Calculated properties

PbFCl-type EuOCl by r2SCAN -> log moment slope with log volume 0.09, hydrostatic bulk modulus 67.0 GPa
K2Mn3F8 in C2/m by HSE06 -> computed band gap 4.34 eV
AgCrF6 in P-1 by r2SCAN+U+rVV10 -> shear modulus 18.7 GPa, Young's modulus 48.5 GPa, Poisson ratio 0.30, density 4.59 g/cm³, hydrostatic bulk modulus 38.7 GPa, universal anisotropy index 4.9
C3H12Li2N6O7S in C2/c by r2SCAN+rVV10 -> elastic constant (C11) 83.5 GPa, elastic constant (C12) 23.1 GPa, elastic constant (C13) 17.4 GPa, elastic constant (C22) 63.2 GPa, elastic constant (C23) 15.0 GPa, elastic constant (C33) 29.8 GPa
LiNd6O4(BO3)3F2 in C2/c by r2SCAN -> nearest neighbours (B–O) 1.35 Å, nearest neighbours (Li–O) 2.01 Å, nearest neighbours (Nd–O) 2.36 Å, nearest neighbours (Nd–F) 2.44 Å
Sc2AgAuSn2 in Pm by r2SCAN -> resistivity times mean free path along worst axis 506 ×10⁻¹⁶ Ω m²
LuB2C in Pbam by r2SCAN -> field gradient Vzz (Lu) -8.31 ×10²¹ V/m², field gradient's asymmetry (Lu) 0.32, quadrupole coupling size (Lu) 701 MHz, highest NQR line (Lu) 149 MHz, field gradient Vzz (C) 0.83 ×10²¹ V/m², field gradient's asymmetry (C) 0.38
Li2TiV2S6 in C2/m by HSE06 -> computed least direct gap 0.96 eV